DFT results

compound, case, theory, remark, initial-state O 1s core-level binding energy shift relative to the O average in the defect-free film [eV], initial-state ΔBE(O 1s) vs. the same atom without the defect [eV]
amorphous In-Ga-Zn-O (In:Ga:Zn = 2:2:1), "O atom (bonded to 2 In and 1 Ga; 2.99 Å from the defect) at interstitial H (charge -1; as H on metal; nearest metals In at 1.7 Å, In at 3.1 Å, In at 3.2 Å, Ga at 3.4 Å and Ga at 3.5 Å)", DFT-r2SCAN, "not checked against measurements; a learned potential made the glass; usually not the lowest form at this charge; includes a lasting rearrangement of the glass; without the cell's charged background, about 0.2 eV higher per unit of positive charge; with the core hole its sign may differ", -0.39, 0.02